crystal  case  theory  La self-force constant (same in all directions) [eV/Å²]
rock-salt magnesia  $\mathrm{La_{Mg}}$ defect, charge state +1  HSE06 hybrid DFT  23.5